{"formula": "MgSn3O4", "sg": "I4mm", "xc": "r2SCAN+D3(BJ)", "calculated electronic band gap [eV]": 1.6}
{"formula": "SrTi3O7", "sg": "P21/m", "case": "+1% uniaxial strain along [100]", "xc": "GW (G₀W₀@HSE06)", "calculated electronic band gap [eV]": 4.7}